First-principles data

With GFN1-xTB (tight binding), we obtain for TiSi$_{4}$C$_{5}$ (I-4) a bulk elastic modulus of 183 GPa.
With CAM-B3LYP, we obtain for Sc$_{2}$Ge$_{2}$S$_{7}$ (C2/m) a calculated direct gap E$_{g}$,dir of 4.686 eV.
Calculations on intermetallic Y$_{2}$PdAg (P4/mmm) (-2% biaxial strain in the (110) plane) with r²SCAN yield a lowest zone-center optical phonon frequency (negative if imaginary) of 77.71 1/cm.
With GGA-PBEsol, we obtain for intermetallic HfFe$_{4}$Pd (F-43m) (+6.75% shear strain between [110] and [001]) a lowest zone-center optical phonon frequency (negative if imaginary) of 126.2 1/cm.
With GGA-PBEsol, we obtain for CsKCdS2 (P3m1) a calculated energy gap of 0.60 eV.
With HSE, we obtain for 2H-CuYO$_{2}$ (P6$_{3}$/mmc) (+1.6% uniaxial strain along [0001]) a calculated energy gap of 4.01 eV. Measurements on unstrained CuYO2 (phase not stated) find an optical gap of 3.5 eV.
With HSE, we obtain for Ga$_{3}$B$_{2}$P$_{3}$Sb$_{2}$ (R3m) (+1% biaxial strain in the (0001) plane) a calculated energy gap of 0.00 eV.
With GGA-PBEsol, we obtain for CsNaSeF6 (P312) (+1% biaxial strain in the (0001) plane) a ΔE vs. the undeformed cell of 0.465 meV per atom and an average in-plane stress (tensile positive) of 0.365 GPa.
With r2SCAN+rVV10, we obtain for WVSe$_{2}$Te$_{2}$ (P3m1) a DOS within ~0.2 eV of E$_{F}$ of 0.120 states/eV per atom, a spin polarization near the Fermi level of 9.45 % and a maximum local spin moment of 1.124 μB.
With HSE, we obtain for Mo$_{4}$Ta$_{2}$C$_{3}$N$_{3}$ (P3m1) a DOS within ~0.4 eV of E$_{F}$ of 0.275 states/eV per atom.
With SevenNet-0 (machine-learned potential), we obtain for K2NaNbSe4 (I-42m) a lowest zone-center optical phonon frequency (negative if imaginary) of 46.14 1/cm.
With r²SCAN, we obtain for intermetallic YAu$_{2}$Tl (Fm-3m) a DOS within ~0.2 eV of E$_{F}$ of 0.418 states/eV per atom and an average Fermi velocity of 8.874 10⁵ m/s.